MoPdGe2 (space group P21) by PET-OMat-S (machine-learned potential) => K<sub>0</sub> 144 GPa
La<sub>2</sub>GaAlO<sub>6</sub> (space group R-3) by MACE-MPA-0 (machine-learned potential) => K<sub>0</sub> 180 GPa